* ZnO, defect pair of a lithium dopant on a zinc site and a fluorine dopant on an oxygen site, net charge 0 e: r2SCAN Bader charge of one O atom 2.4 Å from the defect center -1.30 e, average net Bader charge of 2 oxygen atoms at a distance of 2.5 Å from the defect centre -1.30 e, average net Bader charge of 3 zinc atoms at a distance of 2.7 Å from the defect centre 1.29 e, average net Bader charge of 2 zinc atoms at a distance of 3.3 Å from the defect centre 1.27 e, average net Bader charge of 2 zinc atoms at a distance of 3.8 Å from the defect centre 1.27 e, average net Bader charge of 2 oxygen atoms at a distance of 3.8 Å from the defect centre -1.27 e
* Ruddlesden–Popper (RP) compound Ba$_{3}$Zr$_{2}$O$_{7}$, (001) film at +2% biaxial strain, space group Cmcm, the ideal Ruddlesden-Popper cell's axes a ≤ b, single domain at 0 K and fixed strain: LDA (remark: not checked against measurements; its symmetry isn't settled) smallest principal static dielectric constant ε$_{s}$,min 21.5, second-largest principal static dielectric constant 56.4, highest principal value of the static permittivity tensor 178
* gas-phase dissociative electron attachment e⁻ + ScCl2(OMe) → ScCl2⁻ + OCH3: CCSD(T)//ωB97X-D3(BJ) (remark: not checked against measurements; spin-contaminated) thermochemical reaction threshold ΔE(0 K) 3.75 eV
* NiSbS [P2$_{1}$3], r2SCAN-relaxed structure: r2SCAN + spin-orbit coupling ballistic-limit conductance per cross-sectional area, current crossing the (001) plane 0.268 ×10¹⁵ S/m², ballistic-limit conductance per cross-sectional area, current crossing the (110) plane 0.257 ×10¹⁵ S/m², ballistic-limit conductance per cross-sectional area, current crossing the (111) plane 0.256 ×10¹⁵ S/m²
* BCl* + H* → HCl* + B* on Rh(111): rev-vdW-DF2 B-Cl bond length in the transition state (breaking bond) 2.18 Å, transition-state Cl–H distance for the bond being formed 1.39 Å, absolute value of the transition-state imaginary frequency, frozen slab 187 cm-1, q$_{ads}$(TS), net Bader charge 0.43 e, zero-point energy correction to the forward activation energy -0.04 eV
* HfO$_{2}$ in the orthorhombic Pbcn structure with 3.12% Sr on the cation sublattice and 1.56% charge-compensating vacancies on the O sublattice, zero external stress, random alloy modelled by one Hf$_{31}$SrO$_{63}$ SQS: PBEsol (remark: not checked against measurements) E − E_Pca2_1 76.5 meV per formula unit
* amorphous Al$_{2}$O$_{3}$ surface with an OH density of 7.2 nm⁻², reaction AlMe2(OiPr) → AlC5H13O(H)* (in which the surface's O-H bond parts, with what it took from the surface in brackets; AlMe2(OiPr) = isopropoxodimethylaluminium), supercell area 1.11 nm², p$_{gas}$ = 10 Pa: transition-state theory on r2SCAN+rVV10 (remark: this method missed its lab check on sticking probabilities; includes a surface proton's move; no saddle was found; one patch of a glass that a learned potential made; the product can fall back, so it assumes a further step that takes 1 s; the slab has a lower form) log10(net TOF / s⁻¹) at 150 °C, without competing reactions -0.1, log10(net TOF / s⁻¹) at 250 °C, without competing reactions 0.0, log10(net TOF / s⁻¹) at 350 °C, without competing reactions 0.1, log10(net TOF / s⁻¹) at 450 °C, without competing reactions 0.1
* wurtzite Al$_{0.67}$Sc$_{0.33}$N (0001) film sandwiched between short-circuited RuO$_{2}$-terminated SrRuO$_{3}$(001) electrodes, 8 cation planes thick, ordered alloy with zigzag chains of the rarer cation, cubic perovskite SrRuO3 strained to fit the film, single domain, at the interface that the polarization points toward: r2SCAN+rVV10 (remark: not checked against measurements; the electrode is strained by up to 6.2%; an electrode reconstructed; an interface reacted) Sc(film)–Ru(electrode) contacts per unit interface area 7.2 per nm², minimum distance between Sc in the film and Ru in the electrode 2.62 Å, average Sc(film)–Ru(electrode) contact distance 2.95 Å, N(film)–Sr(electrode) contacts per unit interface area 2.4 per nm², minimum distance between N in the film and Sr in the electrode 2.96 Å, average N(film)–Sr(electrode) contact distance 3.03 Å